Simulation summary

the Ti-terminated rock-salt TiN(111) / fcc Ir(111) junction, listed from the bottom up, matched at 13:16 surface cells, strained by up to 0.4%, each crystal's close-packed rows turned from the last one's by 14°; PBEsol (remark: the same calculation in r2SCAN missed its lab check; an idealized interface); adhesion work Wa of Ir on underlying TiN: 5.96 J/m^2
the hcp Ru(0001) / Ta-terminated CuAl2-type Ta2Si(110) junction, listed from the bottom up, matched at 13:4 surface cells, strained by up to 1.8%, each crystal's close-packed rows turned from the last one's by 15°; RPBE (remark: the same calculation in r2SCAN missed its lab check; an idealized interface; a lower structure may exist); work of adhesion between the lower Ru and the upper Ta₂Si: 3.70 J/m^2
the bcc Mo(110) / 7 atomic planes of N-terminated rock-salt TiN(111) / fcc Cu(111) junction, listed from the bottom up, matched at 10:9:12 surface cells, strained by up to 1.9%, each crystal's close-packed rows turned from the last one's by 0° then 29°; r²SCAN (remark: this method missed its lab check; an idealized interface); W_adh between the lower Mo slab and TiN: 4.87 J/m^2; interfacial adhesion energy of the top Cu on TiN: 2.06 J/m^2
(111)-oriented fcc Cu/fcc Ir bimetallic interface, 3 small configurations sampled and the lowest in energy kept, lower crystal first, 2D unit cells matched 13:12, largest strain 1.7%, 16° between the crystals' close-packed rows, about 25% of each interface plane's atoms randomly swapped with the other's; RPBE (remark: the same calculation in r2SCAN missed its lab check; the mixing is imposed, and needn't be stable); adhesion energy of Ir on Cu, including the unmixing energy: 2.40 J/m^2
the coincidence interface of Cu(111) with N-terminated TiN(111), matched at 4:3 surface cells, rotated by 30°, TiN strained by -2.4% and -2.4%; r²SCAN (remark: this method missed its lab check; an idealized interface); interfacial adhesion energy: 2.07 J/m^2
HCP Re(0001)–FCC Cu(111) contact, bottom layer named first, 13:16 surface-cell coincidence, residual strain ≤ 0.8%, close-packed rows at 14° to those of the preceding crystal; r²SCAN (remark: this method missed its lab check; an idealized interface); work of adhesion between lower Re and upper Cu: 3.27 J/m^2
bcc Mo(110) / bcc W(110) junction, from bottom to top, strain no more than 0.3%, close-packed rows aligned; RPBE (remark: the same calculation in r2SCAN missed its lab check; an idealized interface); work of adhesion between lower Mo and upper W: 5.77 J/m^2
the fcc Cu(111) / Sc-terminated C15 Al2Sc(111) junction, listed from the bottom up, matched at 4:1 surface cells, strained by up to 2.8%, close-packed rows parallel; r²SCAN (remark: this method missed its lab check; an idealized interface); work of adhesion between the lower Cu and the upper Al₂Sc: 2.98 J/m^2
CsCl-type RuAl(110) / Si-terminated fluorite CoSi2(111) junction, listed from the bottom up, strained by up to 2.1%, each crystal's close-packed rows turned from the last one's by 9°; PBEsol (remark: the same calculation in r2SCAN missed its lab check; an idealized interface); work of adhesion per unit area for CoSi₂ atop RuAl: 3.49 J/m^2
fcc Cu(111) / Al3W-terminated P6322 Al5W(10-10) junction, bottom layer named first, 8:1 surface-cell coincidence, residual strain ≤ 1.9%, close-packed rows at 8° to those of the preceding crystal; PBEsol (remark: the same calculation in r2SCAN missed its lab check; an idealized interface); work of adhesion between the lower Cu and the upper Al₅W: 3.07 J/m^2
coincidence interface of Ru(0001) with Ta-terminated WC-type TaN(0001), 16:13 lattice match, 13.9° rotation, strains of 2.2% and 2.2% in TaN; r2SCAN+rVV10 (remark: the same calculation in r2SCAN missed its lab check; an idealized interface); interfacial adhesion energy: 6.32 J/m^2
the Ti-terminated rock-salt TiN(111) / C54 TiSi2(001) junction, listed from the bottom up, matched at 7:3 surface cells, strained by up to 2.3%, each crystal's close-packed rows turned from the last one's by 18°, with a the shortest axis and c the longest; r²SCAN (remark: this method missed its lab check; an idealized interface); work of adhesion per unit area for TiSi₂ atop TiN: 3.89 J/m^2
fcc Cu(001) / Si-terminated fluorite CoSi2(001) junction, bottom-up, matched 9:4 in-plane cells, ≤ 0.5% lattice strain, aligned close-packed directions; r²SCAN (remark: this method missed its lab check; an idealized interface; a lower structure may exist); work of adhesion between the lower Cu and the upper CoSi₂: 2.46 J/m^2
the bcc Ta(110) / MnP-type NiSi(010) junction, listed from the bottom up, matched at 11:3 surface cells, strained by up to 0.8%, each crystal's close-packed rows turned from the last one's by 7°; RPBE (remark: the same calculation in r2SCAN missed its lab check; an idealized interface; a lower structure may exist); work of adhesion between the lower Ta and the upper NiSi: 3.46 J/m^2
fcc Cu(111) / D022 Al3Ti(112) junction, bottom layer named first, 15:3 surface-cell coincidence, residual strain ≤ 2.2%, close-packed rows at 11° to those of the preceding crystal; PBEsol (remark: the same calculation in r2SCAN missed its lab check; an idealized interface); work of adhesion between the lower Cu and the upper Al₃Ti: 2.97 J/m^2
Ru(0001) / 3-atomic-plane TiN(111) (rock salt, N termination) / Ru(0001), with hcp Ru, written from the bottom layer up, lattice-matched with 9:7:9 surface cells, strains up to 1.6%, close-packed rows misoriented by 19° at the lower interface and 19° at the upper; r²SCAN (remark: this method missed its lab check; an idealized interface); interfacial adhesion energy of the top Ru on TiN: 2.60 J/m^2
MnP-type NiSi(010) / C11b MoSi2(110) junction, bottom layer named first, 5:8 surface-cell coincidence, residual strain ≤ 2.4%, close-packed rows at 2° to those of the preceding crystal; RPBE (remark: the same calculation in r2SCAN missed its lab check; an idealized interface; a lower structure may exist); work of adhesion per unit area for MoSi₂ atop NiSi: 2.62 J/m^2
the fcc Cu(111) / C54 TiSi2(001) junction, listed from the bottom up, matched at 13:4 surface cells, strained by up to 2.4%, each crystal's close-packed rows turned from the last one's by 15°, with a the shortest axis and c the longest; RPBE (remark: the same calculation in r2SCAN missed its lab check; an idealized interface); work of adhesion between the lower Cu and the upper TiSi₂: 1.93 J/m^2
coincidence interface of B20 CoSi(001) with bcc Ta(110), domain matching at 6:15 surface unit cells, 1° twist, Ta carrying strains of 2.7% and -3.2%; r²SCAN (remark: this method missed its lab check; an idealized interface; the interface was relaxed in a higher electronic state; its electronic or magnetic state is unsure); interfacial adhesion energy: 3.81 J/m^2
Os2Al3-type Ru2Al3(110) / 4 atomic planes of hcp Ru(0001) / Os2Al3-type Ru2Al3(110) junction, written from the bottom layer up, lattice-matched with 3:15:3 surface cells, strains up to 2.3%, close-packed rows misoriented by 25° at the lower interface and 25° at the upper; r²SCAN (remark: this method missed its lab check; an idealized interface); work of adhesion of the interface between Ru and the upper Ru₂Al₃: 3.97 J/m^2
the fcc Cu(111) / FeB-type HfSi(010) junction, listed from the bottom up, matched at 12:2 surface cells, strained by up to 2.3%, each crystal's close-packed rows turned from the last one's by 1°; RPBE (remark: the same calculation in r2SCAN missed its lab check; an idealized interface); work of adhesion between the lower Cu and the upper HfSi: 2.02 J/m^2
fcc Cu(001) / Ru-terminated CsCl-type RuAl(001) junction, bottom layer named first, 13:10 surface-cell coincidence, residual strain ≤ 1.7%, close-packed rows at 15° to those of the preceding crystal; PBEsol (remark: the same calculation in r2SCAN missed its lab check; an idealized interface; a layer is distorted or partly rebuilt; a lower structure may exist); work of adhesion between the lower Cu and the upper RuAl: 3.66 J/m^2
coincidence interface of Ir(111) with Ti(0001), domain matching at 16:13 surface unit cells, 13.9° twist, Ti carrying strains of 2.7% and 2.7%; r²SCAN (remark: this method missed its lab check; an idealized interface; the interface's composition is only metastable); interfacial adhesion energy: 5.67 J/m^2
CsCl-type NiAl(110) / 4 atomic planes of hcp Ru(0001) / CsCl-type NiAl(110) junction, bottom → top, 7:13:7 surface cells, ε_max = 1.4%, close-packed rows ∥; r²SCAN (remark: this method missed its lab check; an idealized interface); work of adhesion of the interface between Ru and the upper NiAl: 4.08 J/m^2